Formula & Symmetry & System & Method & Remark & Result \\
\hline
PF$_{3}$⁻ formation from RhH(PF$_{3}$)$_{2}$ by gas-phase DEA with loss of neutral RhH(PF$_{3}$) & - & - & B2GP-PLYP-D3(BJ)//ωB97X-D3(BJ) & not checked against measurements & 0 K thermochemical limit for the reaction 1.96 eV \\
the gas-phase dissociative electron attachment e⁻ + AlMe2(hfac) → AlMe(hfac) + CH3⁻ & - & hfac: hexafluoroacetylacetonato & ωB97M-V//ωB97X-D3(BJ) & not checked against measurements & 0 K thermochemical limit for the reaction 2.56 eV \\
reaction PtF$_{4}$(g) + e⁻ → PtF$_{3}$⁻(g) + F(g) & - & - & CCSD(T)//ωB97X-D3(BJ) & not checked against measurements & 0 K thermochemical limit for the reaction -0.99 eV \\
bare, unpassivated (110) RuAl & - & C atom (bonded to 3 H and Al) of intact adsorbed AlMe2(OiPr), adsorbed at a surface density of 1.00 × 10¹⁴ per cm² & RPBE ΔSCF on r2SCAN+rVV10 geometries & its lab check passed, but had no case like this; at best metastable, as a reacted form is lower & BE(C 1s) relative to the Fermi edge with single-line experimental calibration 283.52 eV \\
clean Si0.5Ge0.5(001)-2×1 & - & reaction AsH3(g) → AsH2* + H* (dissociative adsorption) at the two atoms of one dimer (bare Si and bare Si), 2.46 nm² cell & transition-state theory on rev-vdW-DF2//r2SCAN+rVV10 & r2SCAN+rVV10 missed its lab check on barriers; one random arrangement of the alloy & common logarithm of the barrier-crossing frequency per free site, in s⁻¹, from the gas at 1 Torr and 400 °C 3.4; common logarithm of the barrier-crossing frequency per free site, in s⁻¹, from the gas at 1 Torr and 600 °C 3.2; common logarithm of the barrier-crossing frequency per free site, in s⁻¹, from the gas at 1 Torr and 800 °C 3.2; common logarithm of the barrier-crossing frequency per free site, in s⁻¹, from the gas at 1 Torr and 1000 °C 3.1; base-10 logarithm of the rate constant (s⁻¹) at 400 °C, with the adsorbed state as the initial state 7.7; base-10 logarithm of the rate constant (s⁻¹) at 600 °C, with the adsorbed state as the initial state 8.8 \\
Nb-O bond breaking by HF(aq) plus H3O⁺(aq) in Nb2O5 modeled as a NbO(OH)2-ONbO(OH)2 cluster & - & explicit solvation by 3 extra waters, 1 molar etchant in preassociated form, bond from metal to entering group formed first & ωB97M-V/C-PCM//B3LYP-D4 & this method missed its lab check; the metal has fewer neighbors than in many solids, so may react far more easily than its film; the metal may hold too few waters; ωB97M-V's barriers on metals are below measured ones; forms with a further bridge, which can be much lower, were left out & free energy of activation ΔG$_{act}$ (25 °C, max. rise from reactants or any prior minimum) 36.4 kJ/mol; per-bond log10 TST rate (rate in s⁻¹) for 1 M preassociated etchant at T = 25 °C 6.4 \\
gas-phase formation of MoH(O)$_{2}$Br and AlH$_{2}$Br from MoO$_{2}$Br$_{2}$ and AlH$_{3}$ via ligand exchange & - & - & transition-state theory with Eckart tunneling on PW6B95-D3(BJ)//ωB97X-D3(BJ) & not checked against measurements; in ωB97M-V at 300 °C it's limited by collisions, so only an upper bound; overstated, as the saddle lies below the reactants & log10 of the high-pressure-limit rate constant (cm³ molecule⁻¹ s⁻¹) at 100 °C -9.4; log10 of the high-pressure-limit rate constant (cm³ molecule⁻¹ s⁻¹) at 200 °C -9.3; log10 of the high-pressure-limit rate constant (cm³ molecule⁻¹ s⁻¹) at 300 °C -9.3; log10 of the high-pressure-limit rate constant (cm³ molecule⁻¹ s⁻¹) at 400 °C -9.3 \\
the gas-phase reaction B(OEt)3 → B(OH)(OEt)2 + C2H4 & - & - & PBE0-D3(BJ) & not checked against measurements & reaction enthalpy change, ΔH$_{rxn}$ (298 K) 69.3 kJ/mol; ΔrS(298 K, 1 bar) 171 J/(mol K) \\
gas-phase electron-impact dissociative ionization OBr$_{2}$ + e⁻ → Br⁺ + BrO + 2e⁻ & - & - & r2SCAN-D4//ωB97X-D3(BJ) & not checked against measurements & 0 K thermochemical limit for the reaction 13.01 eV \\
pristine (100) surface of TiN & - & tricarbonyl(trimethylenemethane)ruthenium adsorbed on a full inhibitor layer of hexafluoroacetylacetone (enol) (bound by Hhfac → C5HO2F6* + ½ H2; 2.8 per nm²), less one molecule per cell,, simulation cell cross-section 1.78 nm² & rev-vdW-DF2//r2SCAN+rVV10 & not checked against measurements; its electronic state is in doubt & non-dissociative adsorption energy (negative if bound) -0.42 eV \\
rutile SnO2 & P42/mnm & interstitial P & HSE06 & a lower state may be missing; an unsure finite-size correction; the host's gap may be too narrow; this method missed its lab check & transition level (5+/3+) above E$_{v}$ 2.28 eV; transition level (5+/3+) below E$_{c}$ 0.58 eV \\
gas-phase reaction ZnH(OMe) → ZnH + OMe & - & - & a collision-limit estimate on ωB97M(2)//PBE0-D3(BJ) & not checked against measurements & common logarithm of an upper bound on the high-pressure-limit rate constant in s⁻¹ at 200 °C -23.2; common logarithm of an upper bound on the high-pressure-limit rate constant in s⁻¹ at 300 °C -16.1; common logarithm of an upper bound on the high-pressure-limit rate constant in s⁻¹ at 400 °C -11.2 \\
ZrO$_{2}$ (polar orthorhombic Pca2₁) doped with Y on 12.5% of the cation sublattice and charge-balanced by vacancies on 3.12% of O sites & - & ε$_{biax}$ = 0%, (111) film, one Zr$_{28}$Y$_{4}$O$_{62}$ SQS, monodomain, axes: 1 long, 3 along P (P = 0 in fluorite) & LDA & not checked against measurements; a more distorted form of the stress-free polar phase is lower & piezoelectric charge constant d$_{33}$,f of a clamped film, perpendicular to the film plane 0.86 pm/V \\
wurtzite ZnO & #186 & F-on-O substitution adjacent to a vacancy on the Zn sublattice (FO–VZn), charge +1, spin 1, about Cs symmetry, nucleus: O with 4 Zn at 1.95 to 1.98 Å, 3.02 Å from the atom with the most spin, mean of 2 alike & HSE06 & - & N$_{p}$↑ − N$_{p}$↓ in the atom's PAW sphere 0.029 electrons \\
vacancy-compensated Li-doped wurtzite ZnO (Li on 8.33% of cation sites, vacancies on 4.17% of O sites) & - & stress-free, Zn$_{44}$Li$_{4}$O$_{46}$ SQS supercell, one configuration, monodomain & PBEsol & the same calculation in r2SCAN+rVV10 missed its lab check & piezoelectric modulus d$_{33}$ 13.1 pm/V; piezoelectric modulus d$_{31}$ -6.4 pm/V; piezoelectric modulus d$_{15}$ -14.3 pm/V; d33,f (clamped film, along c) 6.71 pm/V \\
HfO$_{2}$ (polar orthorhombic Pca2₁) doped with Er on 6.25% of the cation sublattice and charge-balanced by vacancies on 1.56% of O sites & - & no applied stress, one SQS realization with cell contents Hf$_{30}$Er$_{2}$O$_{63}$ & PBEsol & - & ε$_{r}$^S (static, mean) 22.2; ε$_{11}$^S (static, a = long axis) 19.8; constant-strain static dielectric constant, b-axis component 24.0; polar-axis (c) static dielectric constant, strain-clamped 22.9 \\